Calculated properties

At the HISS level, a gold dopant on a copper site in tetragonal Mg4CuO5 (space group I4/mmm, #139) (1 in 5) shows a net spin magnetic moment per cell of 3 Bohr magnetons and a maximum local spin moment of 0.778 Bohr magnetons.
According to GGA-PBEsol, Ag substituting for Al in delafossite CuAlO2 (space group R-3m) (1 in 16) has a net spin magnetic moment per cell of 2 Bohr magnetons and a maximum local spin moment of 0.560 Bohr magnetons.
At the PBEsol+U level, a copper dopant on a germanium site in double perovskite MgLa2GeO6 (1 in 4) shows a net spin magnetic moment per cell of 1.001 Bohr magnetons and a maximum local spin moment of 0.727 Bohr magnetons.
At the WC level, C substituting for N (site 6 of 6) in BaWN3 (space group P1) (8.33% C) (remark: doubtful: the moment doesn't fit the electron count, so bands are partly filled on this k-mesh) shows a net spin magnetic moment per cell of 0.667 Bohr magnetons and a maximum local spin moment of 0.175 Bohr magnetons.
According to r²SCAN, a bismuth dopant on a tellurium site (next to 4 Hg) in rhombohedral ordered Hg0.75Zn0.25Se0.25Te0.75 (space group R3m, #160) (1 in 12) (remark: doubtful: the moment doesn't fit the electron count, so bands are partly filled on this k-mesh) has a net spin magnetic moment per cell of 0.630 Bohr magnetons and a maximum local spin moment of 0.143 Bohr magnetons.
According to WC, a neutral manganese-on-chlorine antisite defect in a sheet of CaMnCl6 (32-atom cell) (remark: doubtful: a label or description may not fit the structure that was computed) has a net spin magnetic moment per cell of 20 Bohr magnetons and a maximum local spin moment of 4.280 Bohr magnetons.
At the HISS level, a neutral palladium monovacancy (site 5 of 5) in tetragonal CrPd14Te (space group P4/mmm, #123) (32-atom cell) shows a net spin magnetic moment per cell of 3.234 Bohr magnetons and a maximum local spin moment of 3.695 Bohr magnetons.
According to mBEEF, a neutral Ge vacancy in a sheet of AlGeTe3 (40-atom cell) (remark: doubtful) has a net spin magnetic moment per cell of 1.998 Bohr magnetons.
According to r²SCAN, a neutral antimony monovacancy (site 1 of 3) in trigonal InAl5P3Sb3 (space group P3m1, #156) (48-atom cell) (remark: doubtful) has a net spin magnetic moment per cell of 1 Bohr magnetons.
At the r2SCAN+D3(BJ) level, a vanadium dopant on a titanium site in orthorhombic calcium titanium oxide (space group Pnma, #62) (1 in 8) shows a net spin magnetic moment per cell of 1 Bohr magnetons and a maximum local spin moment of 0.793 Bohr magnetons.
According to LDA, a neutral copper-on-magnesium antisite defect in monoclinic KMgCuS2 (space group P2/c, #13) (40-atom cell) has a net spin magnetic moment per cell of 0.994 Bohr magnetons and a maximum local spin moment of 0.253 Bohr magnetons.
At the r2SCAN+rVV10 level, a silver dopant on an aluminum site in wurtzite aluminum nitride (space group P63mc, #186) (1 in 36) shows a net spin magnetic moment per cell of 2 Bohr magnetons and a maximum local spin moment of 0.403 Bohr magnetons.